## K2CdO2 in Ibam
r2SCAN results
calculated band gap: 1.76 eV

## K6Mn2Mo5O20 in P1
r2SCAN+U results
maximum local moment m_max: 4.24 μ_B
μ_0M_s: 0.00 T
magnetic energy difference ΔE = E_other − E_FM (lowest-energy other order): -10 meV per magnetic atom

## Cs4S in P63/mmc
PBE results
total magnetic moment per atom: 0.00 Bohr magnetons per atom

## BaZnGe2Se6 in P1
HSEsol results
E_f: -0.86 eV per atom

## Li2CdSiS4 in I-4
a learned potential, harmonic, on a structure that the potential relaxed and DFT didn't results
lowest Γ-point optical phonon frequency from a machine-learned potential (negative if imaginary): 91 1/cm
maximum phonon frequency at Γ from a machine-learned interatomic potential (no NAC): 524 1/cm
minimum phonon frequency over cell-doubling q-points with a machine-learned interatomic potential (negative values denote imaginary frequencies): 53 1/cm
imaginary soft-mode frequency from an ML potential (most negative value, 0 if none): 0 1/cm
MLIP maximum phonon frequency: 569 1/cm
mean phonon frequency ⟨ω⟩ (MLIP): 275 1/cm

## Eu3Pt3Si2P in P-62m
r2SCAN+rVV10 results
E_f: -1.14 eV per atom

## BaPtPbF in P4/nmm
r2SCAN results
shear modulus μ: 14 GPa
Young's modulus E: 37 GPa

## Ca5Mg4In in R-3m
r2SCAN results
total magnetic moment per atom: 0.00 Bohr magnetons per atom